Calculated properties

[hybrid DFT (HSE06)] YCu2O4 [C2/c]: maximum magnetic moment on an individual atom = 0.71 μB, magnetic polarization J = 0.00 T, energy of the lowest non-ferromagnetic order relative to the ferromagnetic state = -2 meV per magnetic atom
[r²SCAN+U] InCoBaO₄ [P2₁/c]: maximum magnetic moment on an individual atom = 2.83 μB, magnetic polarization J = 0.00 T
[r²SCAN+U+rVV10] CuFeC₂O₆ [C2/m]: maximum magnetic moment on an individual atom = 3.42 μB, magnetic polarization J = 0.00 T, energy of the lowest non-ferromagnetic order relative to the ferromagnetic state = -36 meV per magnetic atom
[DFT (r2SCAN)] Fe₂SrS₄ [I422]: maximum magnetic moment on an individual atom = 3.30 μB, magnetic polarization J = 0.00 T, energy of the lowest non-ferromagnetic order relative to the ferromagnetic state = -561 meV per magnetic atom
[DFT (r2SCAN)] YHg2 [P6/mmm]: maximum magnetic moment on an individual atom = 0.14 μB, magnetic polarization J = 0.04 T, Fermi-level spin polarization magnitude = 31 %, energy of the lowest non-ferromagnetic order relative to the ferromagnetic state = 11 meV per magnetic atom
[r²SCAN+U] Cs4BiCu6SbF22 [Pm] (remark: the magnetic order is undecided): maximum magnetic moment on an individual atom = 0.81 μB, magnetic polarization J = 0.04 T, energy of the lowest non-ferromagnetic order relative to the ferromagnetic state = -12 meV per magnetic atom
[DFT (r2SCAN)] Sc4ZrN2 [P63/mmc] (remark: the magnetic order is undecided): maximum magnetic moment on an individual atom = 0.34 μB, magnetic polarization J = 0.08 T, Fermi-level spin polarization magnitude = 14 %, energy of the lowest non-ferromagnetic order relative to the ferromagnetic state = 0.0 meV per magnetic atom
[r²SCAN+U] VCrLi₂O₄ [I4̄m2] (remark: the magnetic order is undecided): maximum magnetic moment on an individual atom = 2.41 μB, magnetic polarization J = 0.00 T
[DFT (r2SCAN)] PdFe₆ [P3̄m1]: maximum magnetic moment on an individual atom = 3.06 μB, magnetic polarization J = 2.31 T, Fermi-level spin polarization magnitude = 67 %, energy of the lowest non-ferromagnetic order relative to the ferromagnetic state = 4 meV per magnetic atom
[DFT (r2SCAN)] Bi₅MnLaCa₃ [Amm2]: maximum magnetic moment on an individual atom = 4.27 μB, magnetic polarization J = 0.00 T, Fermi-level spin polarization magnitude = 2 %, energy of the lowest non-ferromagnetic order relative to the ferromagnetic state = -166 meV per magnetic atom
[r²SCAN+U+rVV10] FeZnOCl₃ [P2₁/c]: maximum magnetic moment on an individual atom = 3.74 μB, magnetic polarization J = 0.00 T, energy of the lowest non-ferromagnetic order relative to the ferromagnetic state = -164 meV per magnetic atom
[DFT (r2SCAN)] MoScO₃ [P1̄]: maximum magnetic moment on an individual atom = 1.14 μB, magnetic polarization J = 0.00 T, energy of the lowest non-ferromagnetic order relative to the ferromagnetic state = -362 meV per magnetic atom
[r²SCAN+U] TiNiBaO₄ [P1̄]: maximum magnetic moment on an individual atom = 1.65 μB, magnetic polarization J = 0.00 T, energy of the lowest non-ferromagnetic order relative to the ferromagnetic state = -69 meV per magnetic atom
[r²SCAN+U] Mg7MnV6O14 [R-3]: maximum magnetic moment on an individual atom = 4.21 μB, magnetic polarization J = 0.00 T, energy of the lowest non-ferromagnetic order relative to the ferromagnetic state = -224 meV per magnetic atom
[DFT-PBEsol] Pt₄RuCr [Pmmm]: maximum magnetic moment on an individual atom = 2.15 μB, magnetic polarization J = 0.00 T, Fermi-level spin polarization magnitude = 0.00 %, energy of the lowest non-ferromagnetic order relative to the ferromagnetic state = -177 meV per magnetic atom
[r²SCAN+U] NiLuO₂ [P2₁/m] (remark: the magnetic order is undecided): maximum magnetic moment on an individual atom = 1.07 μB, magnetic polarization J = 0.20 T, energy of the lowest non-ferromagnetic order relative to the ferromagnetic state = 0.0 meV per magnetic atom
[DFT (r2SCAN)] Ni₃EuN₃ [Pmm2] (remark: the magnetic order is undecided): maximum magnetic moment on an individual atom = 6.50 μB, magnetic polarization J = 0.49 T, Fermi-level spin polarization magnitude = 66 %
[DFT (r2SCAN)] FeYC [P4₂/mmc]: maximum magnetic moment on an individual atom = 2.02 μB, magnetic polarization J = 0.00 T, Fermi-level spin polarization magnitude = 0.00 %, energy of the lowest non-ferromagnetic order relative to the ferromagnetic state = -200 meV per magnetic atom
[DFT (r2SCAN)] FeY₂Li₂S₅ [P2₁/m]: maximum magnetic moment on an individual atom = 2.96 μB, magnetic polarization J = 0.00 T
[DFT (r2SCAN)] RuVAs [Pnma]: maximum magnetic moment on an individual atom = 1.82 μB, magnetic polarization J = 0.00 T, Fermi-level spin polarization magnitude = 0.00 %, energy of the lowest non-ferromagnetic order relative to the ferromagnetic state = -98.8 meV per magnetic atom
[r²SCAN+U] Mn₄BeSiB₄PoO₁₂ [I4̄]: maximum magnetic moment on an individual atom = 4.08 μB, magnetic polarization J = 0.00 T, energy of the lowest non-ferromagnetic order relative to the ferromagnetic state = -17.5 meV per magnetic atom
[DFT (r2SCAN)] Li₃O₂ [P6₃/mmc] (remark: the magnetic order is undecided): maximum magnetic moment on an individual atom = 0.46 μB, magnetic polarization J = 0.25 T, Fermi-level spin polarization magnitude = 100 %, energy of the lowest non-ferromagnetic order relative to the ferromagnetic state = 3 meV per magnetic atom
[DFT (r2SCAN)] RuInO₄ [Pnc2]: maximum magnetic moment on an individual atom = 1.39 μB, magnetic polarization J = 0.00 T, energy of the lowest non-ferromagnetic order relative to the ferromagnetic state = -122 meV per magnetic atom
[DFT (r2SCAN)] HfZrTi2Mn8 [P3m1]: maximum magnetic moment on an individual atom = 3.14 μB, magnetic polarization J = 0.00 T, Fermi-level spin polarization magnitude = 0.00 %
[r²SCAN+U] PtNi₂CuO₅ [C2/m]: maximum magnetic moment on an individual atom = 1.66 μB, magnetic polarization J = 0.12 T, Fermi-level spin polarization magnitude = 99 %, energy of the lowest non-ferromagnetic order relative to the ferromagnetic state = -44 meV per magnetic atom
[r²SCAN+U] Li2MnSn3O8 [R-3m]: maximum magnetic moment on an individual atom = 4.27 μB, magnetic polarization J = 0.00 T, energy of the lowest non-ferromagnetic order relative to the ferromagnetic state = -3 meV per magnetic atom
[r²SCAN+rVV10] OsTlO₃ [R3̄]: maximum magnetic moment on an individual atom = 1.13 μB, magnetic polarization J = 0.00 T, energy of the lowest non-ferromagnetic order relative to the ferromagnetic state = -280 meV per magnetic atom
[DFT (r2SCAN)] Y₇Ge [P2₁/c] (remark: the magnetic order is undecided): maximum magnetic moment on an individual atom = 0.42 μB, magnetic polarization J = 0.18 T, Fermi-level spin polarization magnitude = 1 %, energy of the lowest non-ferromagnetic order relative to the ferromagnetic state = 1 meV per magnetic atom
[r²SCAN+rVV10] Mn₂SBr₂ [P3̄m1]: maximum magnetic moment on an individual atom = 4.39 μB, magnetic polarization J = 0.00 T, energy of the lowest non-ferromagnetic order relative to the ferromagnetic state = -56.4 meV per magnetic atom
[DFT (r2SCAN)] MnIr3 [I4/mmm]: maximum magnetic moment on an individual atom = 3.51 μB, magnetic polarization J = 0.00 T, Fermi-level spin polarization magnitude = 0.00 %, energy of the lowest non-ferromagnetic order relative to the ferromagnetic state = -167.4 meV per magnetic atom
[DFT (r2SCAN)] Ti3Cr2MnGe3 [Amm2]: maximum magnetic moment on an individual atom = 3.15 μB, magnetic polarization J = 0.50 T, Fermi-level spin polarization magnitude = 36 %, energy of the lowest non-ferromagnetic order relative to the ferromagnetic state = 143 meV per magnetic atom
[r²SCAN+U] OsTi₂O₆ [Pmn2₁]: maximum magnetic moment on an individual atom = 0.80 μB, magnetic polarization J = 0.00 T, energy of the lowest non-ferromagnetic order relative to the ferromagnetic state = -32 meV per magnetic atom